Q: What does LDA give for GaAl2P3 (space group P3m1)?
A: The theoretical band gap is 1.30 eV.

Task: estimate the r2SCAN result for Pd6ScGe2 (space group P-62m, #189).
Answer: theoretical band gap 0.00 eV

Q: What does BLYP give for RhLi2O3 (space group Immm, #71) (in the unit cell of Li2TaO3)?
A: The theoretical band gap is 0.00 eV.

Q: What does PBEsol give for Sn2Pb2MgTe5 (space group R3m, #160)?
A: The theoretical band gap is 0.28 eV.